First-principles data

r²SCAN run on nickel aluminum silicide Ni5Al4Si6 [I4/mmm] finished: net magnetic moment = 0.00 μB/atom
HSEsol run on vacancy-ordered double perovskite Cl6Cs2Te [Fm-3m] finished: net magnetic moment = 0.00 μB/atom
r²SCAN run on BLiN4Si2 [Pmc21] finished: net magnetic moment = 0.00 μB/atom
r²SCAN run on H2N2V [P-3m1] (remark: the magnetic order is undecided) finished: net magnetic moment = 0.20 μB/atom
PBE run on Heusler GdPd2Sn finished: net magnetic moment = 0.00 μB/atom
r2SCAN+rVV10 run on potassium lithium chromium iodide K2LiCrI6 [P-3m1] finished: net magnetic moment = 0.00 μB/atom
r2SCAN+rVV10 run on silver bismuth tin selenide AgBiSn2Se4 [C2/m] finished: net magnetic moment = 0.00 μB/atom
r2SCAN+D4 run on AsLiO3 [C2/c] finished: net magnetic moment = 0.00 μB/atom
r²SCAN run on lithium nickel indium oxide Li3Ni2In3O8 [F222] finished: net magnetic moment = 0.00 μB/atom
r²SCAN run on 4H-CSi finished: net magnetic moment = 0.00 μB/atom
r²SCAN run on Cs2BaPuO6 [Fm-3m] finished: net magnetic moment = 0.00 μB/atom
PBE run on Gd3Mg5Ag [P-62m] finished: net magnetic moment = 2.59 μB/atom
r²SCAN run on Mn4Al11 intermetallic [P-1] finished: net magnetic moment = 0.14 μB/atom
r2SCAN+rVV10 run on BiBrPbTe2 [P63mc] finished: net magnetic moment = 0.00 μB/atom
r2SCAN+rVV10 run on NbAsTe [Immm] finished: net magnetic moment = 0.00 μB/atom
r2SCAN+rVV10 run on BaCl2O8 [Fddd] finished: net magnetic moment = 0.00 μB/atom
PBE run on AuCl2CsF [I4/mmm] finished: net magnetic moment = 0.00 μB/atom
r2SCAN+rVV10 run on calcium gallium sulfide CaGa2S4 [I-4] finished: net magnetic moment = 0.00 μB/atom
r2SCAN+rVV10 run on potassium manganese telluride K2MnTe2 [I-42d] finished: net magnetic moment = 0.00 μB/atom
r2SCAN+rVV10 run on Tl2MgBr4 [I4/mmm] finished: net magnetic moment = 0.00 μB/atom
PBE run on tetragonal BaF4Sn finished: net magnetic moment = 0.00 μB/atom
r²SCAN run on lithium manganese antimonide Li4Mn2Sb3 [Cc] finished: net magnetic moment = 1.00 μB/atom
r2SCAN+U run on thallium silver titanium fluoride TlAgTiF7 [P21] finished: net magnetic moment = 0.00 μB/atom
r²SCAN run on Na2O6TeZn2 [C2221] finished: net magnetic moment = 0.00 μB/atom